Computed values

orthorhombic intermetallic WMo [Imma] (C2/m before relaxation) was studied in r²SCAN+SOC, where its DOS within ~0.2 eV of EF equals 0.463 states/eV per atom.
cubic NbWSrTlO6 [F-43m] was studied in GGA-PBE, where its DOS within ~0.2 eV of EF equals 0.256 states/eV per atom.
Tl [P63/mmc] (-0.5% biaxial strain in the (0001) plane) was studied in PW91, where its DOS within ~0.2 eV of EF equals 0.439 states/eV per atom, its mean Fermi speed equals 10.84 10⁵ m/s, its strain energy per atom equals 0.415 meV/atom and its mean biaxial stress (tension positive) equals -0.246 GPa.
cubic Ni2InGe (nickel indium germanide) [Fm-3m] was studied in GGA-PBE, where its DOS within ~0.2 eV of EF equals 0.393 states/eV per atom and its mean Fermi speed equals 6.113 10⁵ m/s.
Within GGA-PBEsol, tetragonal AuNaB2Te4 [I422] (keeping the NaAgB2Te4 lattice) is found to have a DOS within ~0.2 eV of EF of 0.247 states/eV per atom.
cubic intermetallic Ni2InSn [Fm-3m] (+2% biaxial strain parallel to (001)) was studied in SCAN, where its DOS within ~0.2 eV of EF equals 0.326 states/eV per atom and its mean Fermi speed equals 7.981 10⁵ m/s.
B2NAs [P-6m2] (on the lattice of B2NP) was studied in rVV10, where its DOS within ~0.2 eV of EF equals 0.002 states/eV per atom.
KMnO2 [I-4] (on the lattice of KCoO2) was studied in GGA-PBE (remark: doubtful), where its DOS within ~0.2 eV of EF equals 0.436 states/eV per atom.